{"formula": "HgMg4S2Te3", "sg": "No. 160", "xc": "PBEsol", "electron effective mass m* [m₀]": 0.10}
{"formula": "InSnSb2", "sg": "No. 166", "xc": "r2SCAN", "remark": "doubtful", "density of states within about 0.2 eV of the Fermi energy [states/eV per atom]": 0.488}
{"formula": "Cs2MoOF5", "sg": "I4mm", "case": "-3.6% biaxial strain in the (001) plane, other dimensions held", "xc": "PBEsol0", "calculated energy band gap [eV]": 3.94}
{"formula": "ZrV2CuN", "sg": "No. 123", "case": "using the ZrTi2CuN cell parameters", "xc": "PBEsol+DMFT", "highest long-lived on-site d-electron moment in the paramagnetic (PM) phase [μ_B]": 0.997, "largest unscreened (instantaneous) d-shell local moment [μ_B]": 2.142, "m*/m_band": 2.171}
{"formula": "RbCdYF6", "sg": "No. 149", "xc": "BEEF-vdW", "calculated lowest direct bandgap [eV]": 5.076}
{"formula": "NaRhS2", "sg": "No. 166", "xc": "r2SCAN", "hole eff. mass (directional harmonic avg.) [m₀]": 1.389}
{"formula": "half-Heusler TiCoSb", "sg": "F-43m", "case": "+0.8% biaxial strain in the (001) plane", "xc": "PBEsol", "mean atomic volume [Å3/atom]": 16.6}
{"formula": "CuGaZn", "sg": "P4/nmm", "xc": "optB86b-vdW", "calculated energy band gap [eV]": 0.00}
{"formula": "Ga4NP2As", "sg": "P-4m2", "xc": "r2SCAN", "lattice parameter a [Å]": 3.744, "cell parameter along the c axis [Å]": 10.43, "ρ [g/cc]": 4.884, "mean NN distance [Å]": 2.250}
{"formula": "D019 MoCo3", "xc": "r2SCAN+SOC", "net spin moment [Bohr magnetons per atom]": 0.48}
{"formula": "CoAu2In2", "sg": "No. 156", "xc": "WC", "remark": "doubtful: it includes the strain energy of another functional's geometry", "E_form [eV per atom]": 0.00}
{"formula": "L12 AuNi3", "xc": "EAM (force field)", "lowest optical-branch frequency at the BZ center (negative for an imaginary mode) [cm⁻¹]": 132.6}